Computed values

| Crystal | Space group | Theory | G$_{VRH}$ [GPa] | Polycrystalline Young's modulus (Hill) [GPa] | Elastic tensor component C$_{11}$ [GPa] | Elastic tensor component C$_{12}$ [GPa] | Elastic tensor component C$_{13}$ [GPa] | Elastic tensor component C$_{33}$ [GPa] |
|---|---|---|---|---|---|---|---|---|
| CdCo3O4 | P3m1 | PET-OMat-S (machine-learned potential) | 23.26 | 65.31 | 140.3 | 97.77 | 92.41 | 177.6 |